crystal	symmetry	system	functional	remark	smallest-magnitude principal value of the ¹⁷O hyperfine tensor [MHz]	oxygen-17 hyperfine interaction tensor eigenvalue with the middle absolute value [MHz]	principal component of A(¹⁷O) with the largest absolute value [MHz]	core spin-polarisation contribution to A_iso(¹⁷O) [MHz]
bixbyite In2O3	Ia-3, cubic	O self-interstitial complexed with Si replacing In, charge 0, spin 1/2, on the In site with 6 O at a mean 2.19 Å, about C1 symmetry, nucleus: O with 1 Si at 1.62 Å and 1 In at 2.47 Å, part of the defect, 2.09 Å from the atom with the most spin	HSE06	this charge is never the stable one	-87.3	-88.1	-226	38.1
monoclinic HfO2	P2_1/c, monoclinic	Ni at an interstitial site, charge +1, spin 1/2, about Ci symmetry, nucleus: O with 1 Ni at 1.98 Å and 3 Hf at 2.09 to 2.17 Å, 1.98 Å from the atom with the most spin, mean of 2 alike	HSE06	-	-19.1	-19.3	-39.4	4.46
quartz (SiO2)	P3_221, trigonal	Cu at an interstitial site, charge +2, spin 1/2, about C1 symmetry, nucleus: O with 2 Si at 1.63 to 1.67 Å, 2.4 Å from the atom with the most spin	HSE06	-	-8.98	-9.07	-18.5	1.99
corundum (Al2O3)	-	N replacing O, charge 0, spin 1/2, about C2 symmetry, nucleus: O with 4 Al at 1.86 to 1.97 Å, 2.87 Å from the atom with the most spin, mean of 2 alike	HSE06	-	-0.99	-1.01	-8.19	1.68
HfZrO4	Pc	Ga on Hf's site, polar orthorhombic phase, Hf and Zr in alternate (001) planes, charge 0, spin 1/2, about C1 symmetry, nucleus: O with 1 Ga at 2.03 Å, 1 Hf at 2.36 Å and 1 Zr at 2.36 Å, with the most spin	HSE06	a lower, rearranged state exists	73.1	74.6	-299	107
hexagonal La2O3	P-3m1	vacancy of La next to a vacancy of O, charge -2, spin 1/2, on the O site with 4 La at a mean 2.39 Å, about Cs symmetry, nucleus: O with 6 La at 2.65 to 2.88 Å, 5.11 Å from the atom with the most spin	HSE06	-	-1.82	-1.99	-5.83	0.51
anatase TiO2	I4_1/amd, tetragonal	Cu replacing Ti, charge -1, spin 1, about D2d symmetry, nucleus: O with 2 Ti at 1.90 to 1.91 Å and 1 Cu at 1.99 Å, 1.99 Å from the atom with the most spin, mean of 2 alike	HSE06	-	-10.4	-11.2	-55.2	12.3
wurtzite ZnO	P63mc	vacancy of Zn, charge +1, spin 3/2, about C3v symmetry, nucleus: O with 4 Zn at 1.95 to 1.98 Å, 3.04 Å from the atom with the most spin, mean of 6 alike	HSE06	-	0.76	0.81	-4.92	1.57
sinoite (Si2N2O)	-	N monovacancy, charge +2, spin 1/2, about C1 symmetry, nucleus: O with 2 Si at 1.59 to 1.67 Å, 3.64 Å from the atom with the most spin	HSE06	this charge is never the stable one	-37.7	-38.2	-52.5	3.00
monoclinic Ga2O3	-	C replacing O, charge +1, spin 1/2, on the O site with 3 Ga at a mean 1.87 Å, about Cs symmetry, nucleus: O with 4 Ga at 1.83 to 2.10 Å, 2.72 Å from the atom with the most spin, mean of 2 alike	HSE06	this charge is never the stable one	-5.81	-5.97	-28.4	6.04
tetragonal SrTiO3	-	Cu replacing Ti, charge -2, spin 1/2, about C1 symmetry, nucleus: O with 1 Ti at 1.86 Å, 1 Cu at 1.98 Å and 4 Sr at 2.69 to 2.78 Å, 1.98 Å from the atom with the most spin, mean of 2 alike	HSE06	some of the distortion may be the host's own	-40.3	-40.3	-70.1	7.47
m-ZrO2	-	As replacing O, charge +2, spin 1/2, on the O site with 3 Zr at a mean 2.09 Å, about C1 symmetry, nucleus: O with 3 Zr at 2.10 to 2.23 Å and 1 As at 2.28 Å, 2.28 Å from the atom with the most spin	HSE06	this charge is never the stable one	-11.3	-11.9	-39.1	7.23
rutile GeO2	P4_2/mnm, tetragonal	N replacing O, charge +2, spin 1/2, about C1 symmetry, nucleus: O with 1 N at 1.41 Å and 3 Ge at 1.98 to 2.18 Å, 1.41 Å from the atom with the most spin	HSE06	this charge is never the stable one	3.12	7.52	-34.7	6.95
monoclinic InGaZnO4	P2/m, monoclinic	Ga monovacancy complexed with W replacing In, Ga and Zn ordered in rows, charge +1, spin 1/2, on the In site with 6 O at a mean 2.19 Å, about C1 symmetry, nucleus: O with 2 Ga at 1.90 to 1.91 Å and 1 Zn at 2.00 Å, 2.61 Å from the atom with the most spin	HSE06	not fully relaxed	0.13	0.41	-17.8	4.60